Simulation summary

La2CaC (No. 164); r²SCAN; Ca-3d N(EF) per eV per Ca atom: 0.55; La-5d N(EF) per eV per La atom: 0.81; La-4f N(EF) per eV per La atom: 0.058; C-2p N(EF) per eV per C atom: 0.084
CaLa2Ru (R3m); r²SCAN; Ca-3d N(EF) per eV per Ca atom: 0.50; La-5d N(EF) per eV per La atom: 0.53; La-4f N(EF) per eV per La atom: 0.036; Ru-4d N(EF) per eV per Ru atom: 0.13
SnAuCe (No. 194); r²SCAN; Ce-5d N(EF) per eV per Ce atom: 0.40; Ce-4f N(EF) per eV per Ce atom: 0.14; Au-5d N(EF) per eV per Au atom: 0.041; Sn-5s N(EF) per eV per Sn atom: 0.006; Sn-5p N(EF) per eV per Sn atom: 0.093
NiLaCa2Ba (No. 123); r²SCAN; Ba-5d N(EF) per eV per Ba atom: 1.13; Ca-3d N(EF) per eV per Ca atom: 0.36; La-5d N(EF) per eV per La atom: 0.85; La-4f N(EF) per eV per La atom: 0.090; Ni-3d N(EF) per eV per Ni atom: 0.18
Zn2Sr2Ba (No. 15); r²SCAN; Ba-5d N(EF) per eV per Ba atom: 0.81; Sr-4d N(EF) per eV per Sr atom: 0.67; Zn-3d N(EF) per eV per Zn atom: 0.004
Sr3GaAl (Pmmn); r²SCAN; Sr-4d N(EF) per eV per Sr atom: 0.45; Ga-4s N(EF) per eV per Ga atom: 0.016; Ga-4p N(EF) per eV per Ga atom: 0.32; Al-3p N(EF) per eV per Al atom: 0.34
ZnScY2C (No. 123); r²SCAN; Y-4d N(EF) per eV per Y atom: 0.76; Sc-3d N(EF) per eV per Sc atom: 0.71; Zn-3d N(EF) per eV per Zn atom: 0.012; C-2p N(EF) per eV per C atom: 0.076
CaSr2 (No. 8); r²SCAN; Sr-4d N(EF) per eV per Sr atom: 0.31; Ca-3d N(EF) per eV per Ca atom: 0.20
Na2Ti2Sb2O (I4/mmm); r²SCAN; Ti-3d N(EF) per eV per Ti atom: 0.10; Sb-5s N(EF) per eV per Sb atom: 0.002; Sb-5p N(EF) per eV per Sb atom: 0.049; O-2p N(EF) per eV per O atom: 0.006
Hf2Sc7 (No. 162); r²SCAN; Sc-3d N(EF) per eV per Sc atom: 0.90; Hf-5d N(EF) per eV per Hf atom: 0.75
PdScBa (No. 129); r²SCAN; Ba-5d N(EF) per eV per Ba atom: 0.67; Sc-3d N(EF) per eV per Sc atom: 0.87; Pd-4d N(EF) per eV per Pd atom: 0.094
FeMnCrGe (No. 119); r²SCAN; Cr-3d N(EF) per eV per Cr atom: 0.62; Mn-3d N(EF) per eV per Mn atom: 0.46; Fe-3d N(EF) per eV per Fe atom: 0.88; Ge-4s N(EF) per eV per Ge atom: 0.028; Ge-4p N(EF) per eV per Ge atom: 0.19
V3La5O7S6 (No. 59); r²SCAN; La-5d N(EF) per eV per La atom: 0.042; La-4f N(EF) per eV per La atom: 0.026; V-3d N(EF) per eV per V atom: 1.60; O-2p N(EF) per eV per O atom: 0.14; S-3p N(EF) per eV per S atom: 0.043
ordered Ba0.5Sr1.5Zn (No. 99); r²SCAN; Ba-5d N(EF) per eV per Ba atom: 0.70; Sr-4d N(EF) per eV per Sr atom: 0.59; Zn-3d N(EF) per eV per Zn atom: 0.005
ZnScY2 (No. 99); r²SCAN; Y-4d N(EF) per eV per Y atom: 0.96; Sc-3d N(EF) per eV per Sc atom: 0.91; Zn-3d N(EF) per eV per Zn atom: 0.009
ZrBaP (No. 129); r2SCAN+rVV10; Zr-4d N(EF) per eV per Zr atom: 0.76
ZnTi6Sb (No. 200); r²SCAN; Ti-3d N(EF) per eV per Ti atom: 1.10; Zn-3d N(EF) per eV per Zn atom: 0.023; Sb-5s N(EF) per eV per Sb atom: 0.019; Sb-5p N(EF) per eV per Sb atom: 0.13
Ca4Ag (I-42d); r²SCAN; Ca-3d N(EF) per eV per Ca atom: 0.60; Ag-4d N(EF) per eV per Ag atom: 0.022
RhLaSr2 (No. 129); r²SCAN; Sr-4d N(EF) per eV per Sr atom: 0.47; La-5d N(EF) per eV per La atom: 0.46; La-4f N(EF) per eV per La atom: 0.045; Rh-4d N(EF) per eV per Rh atom: 0.11
CrAs2F (No. 2); r²SCAN; Cr-3d N(EF) per eV per Cr atom: 0.26; As-4s N(EF) per eV per As atom: 0.024; As-4p N(EF) per eV per As atom: 0.22; F-2p N(EF) per eV per F atom: 0.017
SnCa4P (No. 123); r²SCAN; Ca-3d N(EF) per eV per Ca atom: 0.22; Sn-5s N(EF) per eV per Sn atom: 0.009; Sn-5p N(EF) per eV per Sn atom: 0.038; P-3p N(EF) per eV per P atom: 0.024
Fe2VTi3 (No. 123); r²SCAN; Ti-3d N(EF) per eV per Ti atom: 0.34; V-3d N(EF) per eV per V atom: 0.31; Fe-3d N(EF) per eV per Fe atom: 0.34
SrCa2Ag (P4/mmm); r²SCAN; Sr-4d N(EF) per eV per Sr atom: 0.31; Ca-3d N(EF) per eV per Ca atom: 0.43; Ag-4d N(EF) per eV per Ag atom: 0.021